DFT results

crystal, symmetry, case, method, remark, result
Cu/Pd(100) system at a growth temperature of 345 K and a deposition flux of 0.001 monolayers/s, -, -, PBE, -, terrace diffusion barrier E_d 0.674 eV
Zn₃Co₄Ge₃, I4/mmm, -, r²SCAN, -, calculated density 8.40 g/cm^3; energy of cohesion 3.53 eV/atom; D(E_F) 0.24 per eV per atom
Ta₂Y₂O₇Cl₂, C2/m, -, r²SCAN, -, calculated density 6.55 g/cm^3; energy above the convex hull of competing phases 2 meV per atom; energy of cohesion 6.87 eV/atom
GaAs doped with germanium to a concentration of 6×10¹⁵ cm⁻³ at a strain of +0.45%, -, -, VASP (PBEsol), the next with an even envelope, ΔE to the next level 14.8 meV
Cd₂MgI₆, P3̄1m, -, r2SCAN+rVV10, -, E_exfol 12.1 meV/Å²
BaH2, Pnma, -, "the study of doping limits (r2SCAN, against HSE06's band edges)", -, p-type pinning level E_pin − E_VBM 2.24 eV; CBM energy minus n-type Fermi-level pinning energy -0.27 eV; larger of the n-type and p-type doping limits 2.24 eV
Bi in Ag at 350 °C and +0.4 GPa, -, -, PBEsol, positive pressure is hydrostatic tension, impurity–vacancy binding energy 0.265 eV; Ω_rel of the solute 11.1 Å3; frequency prefactor 1.87 THz
Ni₈Mg₂NpY, R3m, H interstitial (Hᵢ), r²SCAN, -, binding energy of a single interstitial H atom 0.13 eV; ΔV on adding one H atom 4.1 Å3; Δμ_tot of the cell upon incorporation of a single H atom 0.59 μ_B